clean Mo(110), reaction Hf(NMe2)4 → Hf(NMe2)3* + NMe2* (Hf(NMe2)4 = tetrakis(dimethylamido)hafnium), 1.12 nm² surface unit cell
functional: optB88-vdW//r²SCAN+rVV10
remark: not checked against measurements
ΔE_r for forming the adsorbed products from the non-interacting reactants: -3.39 eV

reaction Ru(chd)(CO)3* → Ru(cyclo[CH2CHCHCHCHCH])(CO)3* + H* on Ru(0001) precovered with 10.1 O per nm², 1.59 nm² cell, chd: 1,3-cyclohexadiene
functional: optB88-vdW//rev-vdW-DF2
remark: this method puts whole depositions too far uphill
reaction energy at infinite separation of the adsorbed species: -0.04 eV

transfer of one H atom from adsorbed cyclo[CH2CH2CH2CH2CH2CH] to the surface, giving cyclo[CH2CH2CH2CH2CHCH]*, on the silicon-terminated (110) facet of Mo3Si
functional: rev-vdW-DF2
remark: not checked against measurements
reaction energy at infinite separation of the adsorbed species: 0.93 eV

the reaction Al(acac)(CH3)2* → Al(CH3)2* + acac* on Al/Ir-terminated IrAl(110), acac: acetylacetonate
functional: RPBE//rev-vdW-DF2
remark: this method puts whole depositions too far uphill; a bond is so stretched that an adsorbate may be little more than its pieces
reaction energy at infinite separation of the adsorbed species: 0.26 eV

*SiCl2N(C(CH3)(NCH3))(CH3) → *SiClN(C(CH3)(NCH3))(CH3) + *Cl on RuSi(110) (CsCl type, Ru/Si-term.)
functional: RPBE//rev-vdW-DF2
remark: not checked against measurements
reaction energy at infinite separation of the adsorbed species: 0.24 eV

OH-terminated amorphous SiO2 (4.1 OH nm⁻²), reaction O-H* + RuCpEt(CO)2 → O-RuEt(CO)2* + CpH (RuCpEt(CO)2 = dicarbonyl(cyclopentadienyl)(ethyl)ruthenium) at a full inhibitor layer of (dimethylamino)trimethylsilane (bound by SiMe3(NMe2) + H* → SiC3H9* + C2H7N; 2.8 per nm²), 1.45 nm² surface unit cell
functional: HSE06-D3(BJ)//r²SCAN+rVV10
remark: not checked against measurements; one patch of a glass that a learned potential made; the separated products may be too high; the slab has a lower form
ΔE_rxn (separated reactants → separated products): 2.66 eV

Si(110), with one H on each top Si atom, etch step (*Si)(*SiH)SiF2 → the surface without it + SiF2(g) (SiF2 leaving; once the site has reacted with 1 HF), 1.25 nm² cell
functional: r²SCAN+rVV10
remark: not checked against measurements
reaction energy (to the adsorbed products, before desorption): 1.69 eV

amorphous AlN network, reaction Al-N + HCl → Al-Cl + H-N of one molecule with one Al-N bond, averaged over 3 representative bonds
functional: r²SCAN+rVV10
remark: this method missed its lab check on reaction energies; a learned potential made the glass; the search is unsure in glasses with a metal; at some sites the attacked bond doesn't fully break
energy of the product minus that of the free molecule plus the empty glass: 2.43 eV

amorphous Ta2O5 with 4.7 OH per nm², reaction [C4H9O3P]H* + Ru(EtCp)2 → [C4H9O3P]Ru(EtCp)* + EtCpH (Ru(EtCp)2 = bis(ethylcyclopentadienyl)ruthenium) at a full inhibitor layer of butylphosphonic acid (bound by BuPO3H2 + OH* → PC4H10O3* + H2O; 4.7 per nm²), less one molecule per cell,, 1.27 nm² cell
functional: optB88-vdW//r²SCAN+rVV10
remark: not checked against measurements; one patch of a glass that a learned potential made; the reference layer relaxed to a lower form; the separated products may be too high; the slab has a lower form
ΔE_rxn (separated reactants → separated products): 1.64 eV

the reaction C2* → 2 C* on Si-terminated NbSi2(10-12)
functional: r²SCAN+rVV10//rev-vdW-DF2
remark: not checked against measurements
reaction energy at infinite separation of the adsorbed species: 0.39 eV

OH-terminated amorphous Al2O3 (7.2 OH nm⁻²), reaction butanal → butanal* (bound by its C and its O), 1.11 nm² surface unit cell
functional: r²SCAN+rVV10
remark: not checked against measurements; one patch of a glass that a learned potential made; the product is barely a minimum; the slab has a lower form
ΔE_r for forming the adsorbed products from the non-interacting reactants: -0.65 eV

fragmentation of surface-bound Rh(cyclo[C(CHCH3)CHCHCHCH])(chd) into Rh(chd) and cyclo[C(CHCH3)CHCHCHCH] adsorbates on rhodium (111), chd: 1,3-cyclohexadiene
functional: RPBE//rev-vdW-DF2
remark: this method puts whole depositions too far uphill
reaction energy at infinite separation of the adsorbed species: -1.04 eV

surface reaction C2H5_ads → CH3_ads + CH2_ads on Al3Ta(110), Al termination
functional: optB88-vdW//rev-vdW-DF2
remark: not checked against measurements
reaction energy at infinite separation of the adsorbed species: 0.12 eV

reaction Cu(hfac)* + H* → Cu* + Hhfac* on Cu(111), Hhfac: hexafluoroacetylacetone (enol), hfac: hexafluoroacetylacetonate
functional: RPBE//rev-vdW-DF2
remark: this method puts whole depositions too far uphill
reaction energy at infinite separation of the adsorbed species: 0.69 eV

reaction Al(CH3)(Cp)* → Al(Cp)* + CH3* on Al/Co-terminated CoAl(110)
functional: r²SCAN+rVV10//rev-vdW-DF2
remark: this method puts whole depositions too far uphill; the slab's lower magnetic state isn't used
reaction energy at infinite separation of the adsorbed species: 0.34 eV

reaction Ni(CH2CHCH2)(Cp)* → Ni(Cp)* + CH2CHCH2* on Ni(111)
functional: optB88-vdW//rev-vdW-DF2
remark: this method puts whole depositions too far uphill
reaction energy at infinite separation of the adsorbed species: -1.51 eV

fluorinated (-111) surface of monoclinic HfO2 with 18.3 F atoms per nm², ligand transfer F* + BCl3 → Cl* + BFCl2, which hands Cl to a top Hf atom (originally bonded to 5 F and 3 O), surface unit cell of 1.31 nm²
functional: ωB97M-V//r²SCAN+rVV10
remark: not checked against measurements; a surface atom is also pulled from its site; the product has a lower form; the starting site has a lower form; the surface is metastable, as it has a lower form
ΔE_rxn (separated reactants → separated products): 0.54 eV
energy to desorb the gaseous product: 0.68 eV

CoCl2* + SiI3* → CoCl* + SiClI3* on CoSi(100) (Co/Si termination)
functional: optB88-vdW//rev-vdW-DF2
remark: this method puts whole depositions too far uphill; an adsorbate has partly split
reaction energy at infinite separation of the adsorbed species: 0.60 eV

SiFI* → SiF* + I* on the Si-terminated tetragonal MoSi2(112) surface
functional: optB88-vdW//rev-vdW-DF2
remark: not checked against measurements; the surface itself rearranges
reaction energy at infinite separation of the adsorbed species: -0.15 eV

the reaction AlCl* + H* → Al* + HCl* on Al-terminated γ-TiAl(110)
functional: rev-vdW-DF2
remark: this method puts whole depositions too far uphill
reaction energy at infinite separation of the adsorbed species: 2.49 eV

reaction Al(CH3CH(CH2)CH3)2(iPr-amd)* → Al(CH3CH(CH2)CH3)(iPr-amd)* + CH3CH(CH2)CH3* on Al/Ni-terminated NiAl(110), iPr-amd: N,N'-diisopropylacetamidinate
functional: rev-vdW-DF2
remark: this method puts whole depositions too far uphill
reaction energy at infinite separation of the adsorbed species: -0.41 eV

Al(CH3)3* + ScCl3* → Al(CH3)3Cl* + ScCl2* on Al3Sc(111) (Al/Sc termination)
functional: optB88-vdW//rev-vdW-DF2
remark: this method puts whole depositions too far uphill; an adsorbate has partly split
reaction energy at infinite separation of the adsorbed species: 1.04 eV

SiBCN glass (H atomic fraction 8%, model stoichiometry Si28B24N54C8H10), reaction Si-N + HF → Si-F + H-N of one molecule with one Si-N bond, at one Si–N bond (1.8 Å) chosen for its low-lying transition state, where the attacked Si has 3 N and 1 C neighbors and the leaving N has 3 Si, at 100° and 107° to the bond
functional: PBE0-D3(BJ) on r²SCAN+rVV10 geometries
remark: the same calculation in r2SCAN+rVV10 missed its lab check on reaction energies; the glass is a bond-switching model; this glass's gap and easiest reactions may be those of defects; the attacked bond doesn't fully break
energy of the product minus that of the free molecule plus the empty glass: -0.86 eV

otherwise H-passivated Ge(001)-2×1 surface, reaction Ge2H6(g) → GeH3* + GeH3* (dissociative adsorption) at the two atoms of one dimer (bare Ge and bare Ge), surface cell area 2.56 nm²
functional: RPBE//r²SCAN+rVV10
remark: not checked against measurements; other bonds change too; the product isn't quite the equation's
energy of the product relative to the separated reactants: 0.23 eV

reaction SiBr* + H* → HBr* + Si* on Si-terminated C54-TiSi2(111)
functional: r²SCAN+rVV10//rev-vdW-DF2
remark: not checked against measurements; the surface itself rearranges
reaction energy at infinite separation of the adsorbed species: 1.15 eV

amorphous InGaZnO4 with 6.9 OH per nm², reaction HfCl4 → HfCl3* + Cl* at a full inhibitor layer of (dimethylamino)trimethylsilane (bound by SiMe3(NMe2) + H* → SiC3H9* + C2H7N; 3.4 per nm²), less one molecule per cell,, 1.16 nm² cell
functional: ωB97M-V//r²SCAN+rVV10
remark: not checked against measurements; one patch of a glass that a learned potential made; the slab has a lower form
ΔE_r for forming the adsorbed products from the non-interacting reactants: -2.18 eV

reaction Al(iPr-amd)(CH3)* → Al(CH3)* + iPr-amd* on Al-terminated θ-CuAl2(001), iPr-amd: N,N'-diisopropylacetamidinate
functional: RPBE//rev-vdW-DF2
remark: this method puts whole depositions too far uphill
reaction energy at infinite separation of the adsorbed species: -0.69 eV

reaction Ta(N(CH3)2)4(NH)* → Ta(N(CH3)2)3(NH)* + N(CH3)2* on N-terminated ε-TaN(10-11)
functional: RPBE//rev-vdW-DF2
remark: this method puts whole depositions too far uphill
reaction energy at infinite separation of the adsorbed species: -2.54 eV

OH-terminated amorphous TiO2 (4.1 OH nm⁻²), reaction O-[C5H13O2Si]* + Hf(NMe2)4 → O-Hf(NMe2)3* + [C5H13O2Si]NMe2 (Hf(NMe2)4 = tetrakis(dimethylamido)hafnium) at a full inhibitor layer of trimethoxy(propyl)silane (bound by Si(nPr)(OMe)3 + H* → SiC5H13O2* + CH4O; 2.0 per nm²), 1.46 nm² surface unit cell
functional: r²SCAN+rVV10
remark: not checked against measurements; one patch of a glass that a learned potential made; the separated products may be too high
ΔE_rxn (separated reactants → separated products): -0.34 eV

elementary step CHCN* + * → CH* + CN* on W(110)
functional: RPBE//rev-vdW-DF2
remark: not checked against measurements
reaction energy at infinite separation of the adsorbed species: -1.34 eV

amorphous Si3N4 with 4.3 NH2 and 4.3 NH per nm², reaction [C5H7O2]* + HfCp2Cl2 → Cl* + [C5H7O2]Hf(C5H5)2Cl (HfCp2Cl2 = dichlorobis(cyclopentadienyl)hafnium) at a full inhibitor layer of acetylacetone (enol) (bound by Hacac + NH2* → C5H7O2* + NH3; 3.4 per nm²), less one molecule per cell,, 1.16 nm² cell
functional: rev-vdW-DF2//r²SCAN+rVV10
remark: not checked against measurements; a spectator ligand has slipped on or left its metal; its edge-sharing tetrahedra may be unusually reactive; one patch of a glass that a learned potential made; the slab has a lower form
ΔE_r for forming the adsorbed products from the non-interacting reactants: -0.36 eV

reaction W(CO)* → W* + CO* on Si-terminated tetragonal WSi2(112)
functional: r²SCAN+rVV10//rev-vdW-DF2
remark: this method puts whole depositions too far uphill
reaction energy at infinite separation of the adsorbed species: 1.52 eV